Simulation summary

Task: estimate the r2SCAN result for hexagonal ScHfTe2 (P63/mmc).
Answer: formation enthalpy -1.0 eV atom⁻¹

Task: estimate the r2SCAN result for rhombohedral CdTi(BO3)2 (R-3).
Answer: formation enthalpy -2.6 eV atom⁻¹

Q: What does PBE give for Ti2Ni5Pt (I4/mmm)?
A: The formation enthalpy is -0.6 eV atom⁻¹.

Q: What does r2SCAN+U give for CsCe3Br10 (Fm-3m)?
A: The formation enthalpy is -2.2 eV atom⁻¹.

Q: What does r2SCAN give for AgCrSe2 (R3m)?
A: The formation enthalpy is -0.5 eV atom⁻¹.

Task: estimate the optB86b-vdW result for Pa (R-3m).
Answer: formation enthalpy 0.2 eV atom⁻¹

Q: What does PBE give for PbSeO3 (Cc)?
A: The formation enthalpy is -1.0 eV atom⁻¹.
In the lab, PbSeO3 (P21/m) shows a formation enthalpy of -127.3 kcal/mol (298 K).

Q: What does PBE give for orthorhombic Na2CrO4 (Cmcm)?
A: The formation enthalpy is -2.0 eV atom⁻¹.
In the lab, it shows a formation enthalpy of -1342.2 kJ/mol (298 K).

Q: What does r2SCAN+rVV10 give for trigonal Co2ZrTa2Te4 (P-3m1)?
A: The formation enthalpy is -0.5 eV atom⁻¹.

Task: estimate the r2SCAN result for tetragonal K2PdF4 (I4/mmm).
Answer: formation enthalpy -2.4 eV atom⁻¹

Task: estimate the r2SCAN result for Cs3PO3S (P21/m).
Answer: formation enthalpy -2.1 eV atom⁻¹

Q: What does r2SCAN give for monoclinic Ag2SrTa2O7 (C2/m)?
A: The formation enthalpy is -2.5 eV atom⁻¹.

Q: What does PBE give for tetragonal Cr5B3 (I4/mcm)?
A: The formation enthalpy is -0.4 eV atom⁻¹.
Experiment gives it a formation enthalpy of -248.9 kJ/mol (tetragonal, 298 K).

Task: estimate the r2SCAN result for CsCa(OH)3 (R3c).
Answer: formation enthalpy -1.8 eV atom⁻¹

Q: What does rev-vdW-DF2 give for trigonal Sn3Ge2As2Te5 (P3m1)?
A: The formation enthalpy is -0.1 eV atom⁻¹.

Task: estimate the r2SCAN result for monoclinic BaPtO3 (C2/m).
Answer: formation enthalpy -1.7 eV atom⁻¹